First-principles data

r²SCAN gives tetragonal Cr-Rh compound Cr5Rh in P4/mmm (remark: doubtful) an isotropic aggregate VS of 3.642 km s⁻¹ and an elastic Debye temperature θD of 505.4 K.